Calculated properties

* ordered Hf₀.₅Zr₀.₅GeO₄ (C2/m): PBEsol computed band gap E_g 1.33 eV
* h-BN (P6₃/mmc): rev-vdW-DF2 cell length a 2.512 angstrom, c lattice constant 6.585 angstrom, mass per unit volume 2.291 g/cc, mean nearest-neighbour distance 1.450 angstrom, shortest interatomic distance involving B 1.450 angstrom; vs experiment: a = 2.5, c = 6.66 Å (hexagonal, 298 K), density 2.279 g/cm³ (hexagonal, h-BN, X-ray density)